Computed values

* a Ge dangling bond (backed by three O) near the interface of nitrided GeO2 on Ge(001), 5.1 Å into the amorphous GeO2 from interface 1, total charge 0, reaction: Ge• + H2 → Ge-H + H: r2SCAN meta-GGA (remark: one path at one site in one model; a doubtful saddle; no saddle lies above both ends; not checked against measurements) relative energy of the transition state (zero: separated neutral dangling bond and H2 gas molecule) 1.03 eV